Calculated properties

## GaF₃ (01-12) facet at its site of sixfold coordination, ligand transfer F* + Hacac → acac* + HF, which hands acac to a top Ga atom (originally bonded to 6 F), 2.01 nm² cell
r²SCAN+rVV10 results
O–Ga interatomic distance in the final state for the intended bonding pair: 2.91 Å